First-principles data

HKMnO$_{10}$P$_3$(10$\bar{1}$) surface (C2/c, #15), outermost layer O (out of PO), subsurface P (out of PO) and 2 O, from the bulk band edges by r2SCAN+U -> electron affinity (EA) 6.66 eV
β-O$_2$Se(010) surface (Pmc2$_1$, #26), outermost layer O, subsurface SeO, from the bulk band edges by r2SCAN+rVV10 -> electron affinity (EA) 4.51 eV
marcasite LiO2 (Pnnm), (001) surface, ending in half a plane of LiO2 over LiO2, from the bulk band edges by HSE06 hybrid DFT -> electron affinity (EA) 3.70 eV
H$_3$KLi$_2$O$_3$(10$\bar{1}$) surface (P2$_1$/m, #11), outermost layer H, subsurface KH, from the bulk band edges by r2SCAN+rVV10 -> electron affinity (EA) -0.84 eV
orthoferrite FeO$_3$Tm(121) surface, outermost layer O, subsurface 2 O, O and O, from the bulk band edges by r2SCAN+U (remark: 4f levels left out) -> electron affinity (EA) 3.98 eV
C$_{14}$H$_{14}$MnN$_{10}$(100) surface (P2$_1$/c, #14), outermost layer H (out of HN), subsurface C, N, H, C, C, H, H, C, C, H, C, C, H, H, N, N, H, H, C, C, H, C, C, H, H, C, C, H, N, C, N, N, HN and Mn, from the bulk band edges by HSE06 hybrid DFT -> electron affinity (EA) 3.36 eV
BBiCo$_2$O$_{10}$P$_2$(010) surface (P2$_1$/m, #11), outermost layer half a layer of O, subsurface half a layer of O, P, Co, O, O, BiBO$_2$, O, O, Co, P and 2 O, from the bulk band edges by r2SCAN+U -> electron affinity (EA) 5.27 eV
Ba$_2$O$_8$Ti$_3$(110) surface (C2/m, #12), outermost layer O, subsurface O and BaTi, from the bulk band edges by r2SCAN meta-GGA -> electron affinity (EA) 1.97 eV
AgFSeSr(001) surface (P4/nmm, #129), outermost layer half a layer of Ag, subsurface Se, from the bulk band edges by HSE06 hybrid DFT -> electron affinity (EA) 3.64 eV
cubic CaO$_3$Ti(210) surface, outermost layer CaO, subsurface TiO$_2$, from the bulk band edges by HSE06 hybrid DFT -> electron affinity (EA) 2.17 eV
PrSc3(BO3)4 (C2/c), (10-2) surface, ending in half a plane of B4O12 over PrSc3, from the bulk band edges by r2SCAN meta-GGA (remark: 4f levels left out) -> electron affinity (EA) 2.73 eV
fluor-topaz (Al$_2$F$_2$O$_4$Si), (100) surface, outermost layer half a layer of O$_2$F$_4$, subsurface 2 Al, from the bulk band edges by HSE06 hybrid DFT -> electron affinity (EA) 3.24 eV
15R-SZn(10$\bar{1}$4) surface, outermost layer Zn, subsurface Zn and S, from the bulk band edges by r2SCAN meta-GGA -> electron affinity (EA) 3.04 eV; vs measured: SZn (zincblende, F-43m): electron affinity 3.9 eV
CdCu$_2$S$_4$Si(103) surface (I$\bar{4}$2m, #121), outermost layer S, subsurface Si, from the bulk band edges by r2SCAN meta-GGA -> electron affinity (EA) 4.03 eV
Ag2HgSnSe3S (Cm), (110) surface, ending in half a plane of Hg over Se, from the bulk band edges by HSE06 hybrid DFT -> electron affinity (EA) 5.08 eV
cubic inverse perovskite Ca$_3$OSi(210) surface, outermost layer half a layer of CaSi, subsurface Ca$_2$O, from the bulk band edges by r2SCAN meta-GGA -> electron affinity (EA) 2.49 eV
Cd$_3$S$_2$Se(100) surface (Fdd2, #43), outermost layer Cd3S2Se, subsurface Cd3S2Se, from the bulk band edges by r2SCAN+rVV10 -> electron affinity (EA) 4.87 eV
AgBiFe2O6(O2) (P1), (111) surface, ending in half a plane of O over O, from the bulk band edges by r2SCAN meta-GGA -> electron affinity (EA) 5.80 eV
FeSnF4 (P-1), (100) surface, ending in half a plane of Fe over F, from the bulk band edges by HSE06 hybrid DFT -> electron affinity (EA) 2.32 eV
N$_2$SZr$_2$(0001) surface (P$\bar{3}$m1, #164), outermost layer half a layer of S, subsurface Zr, from the bulk band edges by r2SCAN meta-GGA -> electron affinity (EA) 5.44 eV
willemite (O$_4$SiZn$_2$), (21$\bar{3}$1) surface, outermost layer Zn, subsurface Zn and 3 O, from the bulk band edges by HSE06 hybrid DFT -> electron affinity (EA) 3.63 eV
K4W2OCl10 (I4/mmm), (114) surface, ending in 2 Cl (out of OCl4) over Cl, WCl2, 4 K, WCl2, Cl and OCl4, from the bulk band edges by HSE06 hybrid DFT -> electron affinity (EA) 3.82 eV
ordered Mg$_{0.5}$Zn$_{0.5}$Se(10$\bar{1}$0) surface (P3m1, #156), outermost layer ZnSe, subsurface MgSe, from the bulk band edges by r2SCAN+rVV10 -> electron affinity (EA) 4.31 eV
SnP2N4 (Cmm2), (010) surface, ending in half a plane of SnN2 over 2 P, from the bulk band edges by r2SCAN meta-GGA -> electron affinity (EA) 2.68 eV
antipolar orthorhombic O$_2$Zr(010) surface, outermost layer O, subsurface Zr, O and O, from the bulk band edges by r2SCAN meta-GGA -> electron affinity (EA) 3.42 eV; vs measured: O2Zr (phase not stated): electron affinity 2.4 eV
CaHfO$_5$Si(100) surface (C2/c, #15), outermost layer O, subsurface O and CaHfSiO, from the bulk band edges by r2SCAN meta-GGA -> electron affinity (EA) 1.68 eV
Sr10(PO4)6S (P-3), (01-11) surface, ending in O over Sr and O, from the bulk band edges by HSE06 hybrid DFT -> electron affinity (EA) 0.42 eV
Ba$_4$IrO$_6$(10$\bar{1}$1) surface (R$\bar{3}$c, #167), outermost layer Ba, subsurface 2 O, from the bulk band edges by r2SCAN meta-GGA -> electron affinity (EA) 2.50 eV
Br$_9$Rb$_3$Sb$_2$(10$\bar{1}$0) surface (P$\bar{3}$m1, #164), outermost layer 2 Br, subsurface RbSbBr, 2 Br and RbSbBr, from the bulk band edges by HSE06 hybrid DFT -> electron affinity (EA) 3.37 eV
MnSn$_4$Te$_5$(100) surface (I4, #79), outermost layer SnTe, subsurface MnTe, from the bulk band edges by r2SCAN+rVV10 -> electron affinity (EA) 4.04 eV
In$_2$Sb$_4$SnZn(110) surface (I$\bar{4}$2m, #121), outermost layer ZnSnSb$_2$, subsurface Sb, from the bulk band edges by HSE06 hybrid DFT -> electron affinity (EA) 4.44 eV
O$_4$TaW(111) surface (Cmmm, #65), outermost layer 2 O, subsurface TaW, from the bulk band edges by HSE06 hybrid DFT -> electron affinity (EA) 3.68 eV